First-principles data

fluorite-type SrF₂; WC; calculated band gap 7.1 eV
NbTa₃C₃Si (No. 71); PBEsol; calculated band gap 0.0 eV
GaAl₂P₃ (No. 156); PBEsol; calculated band gap 1.5 eV
CoFe (No. 221), constrained to the FePd lattice; rev-vdW-DF2; calculated band gap 0.0 eV [experiment: unstrained CoFe (phase not stated): band gap = 0 eV (metallic, no gap)]